Crystal & Symmetry & Case & Method & Substitutional energy [eV] \\
\hline
ordered WS$_{1.5}$Te$_{0.5}$ & P3m1, No. 156 & As on the S site (As$_{\mathrm{S}}$) (site 3 of 3), 1-in-12 replacement & PET-MAD-S 1.6+D3(BJ) (machine-learned potential) & 1.55 \\